Simulation summary

We ran optB88-vdW//rev-vdW-DF2 on CH2CC* dissociation into CH2* + C2* on the nitrogen-terminated (10-11) surface of ε-TaN (remark: not checked against measurements) and found that its ΔE_r (each adsorbed species calculated separately) is 0.00 eV.

We ran optB88-vdW//r²SCAN+rVV10 on the reaction N-H* + HfCl4 → N-HfCl3* + HCl on a-Si3N4 with 4.3 F/nm² and 4.3 NH/nm² (1.16 nm² cell) (remark: not checked against measurements; its edge-sharing tetrahedra may be unusually reactive; one patch of a glass that a learned potential made; the slab has a lower form) and found that its ΔE_r for forming the adsorbed products from the non-interacting reactants is -0.11 eV, its E(separated products) − E(separated reactants) is 0.25 eV and its desorption energy E_des of the gas-phase product is 0.36 eV.